Within RPBE on rescaled r²SCAN geometries, F bound to the Si vacancy in Si2 Ta1 (P6222, #180) (F coordination: 1 Si + 1 Ta, incl. E_f(V_Si) vs. elemental Si, F source: HF, H2 released) (remark: not checked against measurements) is found to have an energy of solution ΔE_sol (ZPE not included) of 3.24 eV and a solution energy with zero-point vibrational energy (ZPVE) evaluated at the r2SCAN level of 3.18 eV.

an added Ir atom in a-HfO2 (charge 0 e, most stable site in each amorphous cell, cell-averaged) was studied in r²SCAN+rVV10 on r²SCAN geometries (remark: not checked against measurements; a learned potential made the glass; the glass settled further in some cells), where its E_sol (ref. bulk Ir) equals 3.44 eV and its solution energy relative to a free Ir atom equals -4.14 eV.

Within r²SCAN+rVV10 on rescaled r²SCAN geometries, N trapped at a vacancy of Al in Ru2Al3 (I4/mmm) (the lowest of the inequivalent Al sites, N next to 1 Al and 4 Ru, including the vacancy's formation, N taken from NH3 with release of H2, removed Al referred to the pure element) (remark: not checked against measurements) is found to have an energy of solution ΔE_sol (ZPE not included) of 3.89 eV and a solution energy with zero-point vibrational energy (ZPVE) evaluated at the r2SCAN level of 3.46 eV.

Within rev-vdW-DF2 on r²SCAN+rVV10 geometries, one He atom in FSG dielectric (SiOF) with [F] = 7 at.% (Si36F8O68) (lowest-energy site in one cell, centered 3.17 Å from the nearest atom of the pristine glass, shortest contact He–O 3.18 Å) (remark: not checked against measurements; the glass is a bond-switching model) is found to have a solution energy (relative to the free gas, negative if bound) of -0.06 eV.

One H2 molecule in borophosphosilicate glass with three B and two P to 14 Si (modelled as Si28B6P4O75) (at one cell's lowest site, centred 2.98 Å from the nearest atom of the undisturbed glass, closest contact H to O 2.73 Å) was studied in PBE0-D3(BJ) on r²SCAN+rVV10 geometries (remark: not checked against measurements; the glass is a bond-switching model), where its solution energy (relative to the free gas, negative if bound) equals -0.14 eV.

an added Na atom in a-Ta75Si25 (starting positions at the largest voids, after relaxation, mean over sites) was studied in RPBE on r²SCAN geometries (remark: not checked against measurements; a learned potential made the glass), where its E_sol (ref. bulk Na) equals 4.11 eV.

One He atom in organosilicate glass (SiCOH) with CH2 as a quarter of its bridges (modelled as Si32C16O48H32) (at one cell's lowest site, centred 2.79 Å from the nearest atom of the undisturbed glass, closest contact He to H 2.80 Å) was studied in r²SCAN on r²SCAN+rVV10 geometries (remark: not checked against measurements; the glass is a bond-switching model), where its solution energy (relative to the free gas, negative if bound) equals 0.00 eV.

W(Al) in Al1 C1 Ta2 (P63/mmc, #194) was studied in optB86b-vdW on r²SCAN geometries (remark: not checked against measurements), where its E_sol(W), μ_W = E_bulk(W), μ_Al = E_bulk(Al) equals 1.47 eV.

an added Hf atom in a-WN (starting positions at the largest voids, after relaxation, mean over sites) was studied in RPBE on r²SCAN geometries (remark: not checked against measurements; a learned potential made the glass; the glass settled further at some sites), where its E_sol (ref. bulk Hf) equals -1.68 eV.

interstitial Zn in a-SiCN:H with 21 at.% H (charge state +2, E_F at midgap, averaged over the lowest-energy site of each cell) was studied in HSE06 on r²SCAN geometries (remark: not checked against measurements; the glass is a bond-switching model; the guest binds to a flaw of the glass in some cells; the glass settled further in some cells), where its solution energy relative to a free Zn atom equals 0.36 eV.

Pt(Zr) in N1 Zr1 (Fm-3m, #225) (element-rich limits at μ_i = μ_i(pure element) or where a vacancy formation energy reaches zero, other compounds neglected) was studied in RPBE on r²SCAN geometries (remark: not checked against measurements), where its defect formation energy of dissolved Pt, Zr-rich chemical potentials, bulk Pt reference equals 4.58 eV and its defect formation energy of dissolved Pt, N-rich chemical potentials, bulk Pt reference equals 2.61 eV.

One Ne atom in HfSiO4 in non-crystalline form (lowest-energy site in one cell, centered 2.74 Å from the nearest atom of the pristine glass, shortest contact Ne–O 2.75 Å) was studied in r²SCAN on r²SCAN+rVV10 geometries (remark: not checked against measurements; a learned potential made the glass), where its solution energy (relative to the free gas, negative if bound) equals -0.03 eV.